Simulation summary

CsRb2ReO4 [I-4] was studied in DFT-HSE06 (remark: without LO-TO splitting), where its highest Γ-point phonon frequency equals 875 1/cm.

Within DFT-HSE06, TiAu2 [I4/mmm, No. 139] (remark: without LO-TO splitting) is found to have a highest Γ-point phonon frequency of 220 1/cm.

Within PET-OMat-S+D3(BJ) (machine-learned potential), AgHS [Aem2] (+1.5% biaxial strain in the (100) plane) (remark: without LO-TO splitting) is found to have a highest Γ-point phonon frequency of 2385 1/cm.

Within DFT-PBEsol, HfTiZnGa [I-4m2, No. 119] (remark: without LO-TO splitting) is found to have a highest Γ-point phonon frequency of 247 1/cm.

AgAlSiSe4 [I-4, No. 82] (-2% axial strain in the [001] direction) was studied in DFT-r2SCAN (remark: without LO-TO splitting), where its highest Γ-point phonon frequency equals 412 1/cm.

ytterbium oxychloride [R-3m, No. 166] (6 GPa) was studied in rVV10 (remark: doubtful: two programs disagree under rVV10; without LO-TO splitting), where its highest Γ-point phonon frequency equals 459 1/cm.

Within rVV10, ordered K2S0.5Se0.5 [C2/m, No. 12] (lattice parameters set to Tl4SSe values) (remark: without LO-TO splitting) is found to have a highest Γ-point phonon frequency of 244 1/cm.

Within DFT-HSE06, Zr2ReRh [P4/mmm, No. 123] (lattice parameters set to Zr2FeRh values) (remark: without LO-TO splitting) is found to have a highest Γ-point phonon frequency of 274 1/cm.

Within DFT-HSE06, SrLaAg2Si2 [P-3m1, No. 164] (lattice parameters set to SrLaAg2Ge2 values) (remark: without LO-TO splitting) is found to have a highest Γ-point phonon frequency of 234 1/cm.

Within DFT-r2SCAN, CdZn5Se2Te4 [P3m1, No. 156] (remark: without LO-TO splitting) is found to have a highest Γ-point phonon frequency of 228 1/cm.

GaAl2N3 [P4/nmm] (+2.4% biaxial strain in the (110) plane) was studied in DFT-r2SCAN (remark: without LO-TO splitting), where its highest Γ-point phonon frequency equals 787 1/cm.

Within PET-OMat-S+D3(BJ) (machine-learned potential), ordered Mg0.2Cd0.2Zn0.6O [R3m, No. 160] (remark: without LO-TO splitting) is found to have a highest Γ-point phonon frequency of 621 1/cm.

Within MEAM (force field), D1a WNi4 (+1.2% axial strain in the [110] direction) (remark: without LO-TO splitting) is found to have a highest Γ-point phonon frequency of 305 1/cm.

Within DFT-PBEsol, BeZn2CdSe4 [P-42m, No. 111] (remark: without LO-TO splitting) is found to have a highest Γ-point phonon frequency of 449 1/cm.

CdPbF6 [R-3] (+1.5% biaxial strain in the (0001) plane) was studied in DFT-PBEsol (remark: without LO-TO splitting), where its highest Γ-point phonon frequency equals 523 1/cm.

Within DFT-PBEsol, RbO2Cl [Cmcm, No. 63] (lattice parameters set to CsO2Cl values) (remark: without LO-TO splitting) is found to have a highest Γ-point phonon frequency of 817 1/cm.